{"compound": "O-vacancy defect near the interface of an amorphous ZrO₂ film on amorphous Al₂O₃", "system": "interface 2, depth 5.2 Å into a-Al₂O₃, 3 aluminum neighbors", "method": "r2SCAN meta-GGA", "remark": "one site in one model; a metastable level in HSE06; a lower structure may be missing; the same calculation in HSE06 missed its lab check", "transition level above valence band of amorphous ZrO2 (+2/+1) [eV]": 3.33}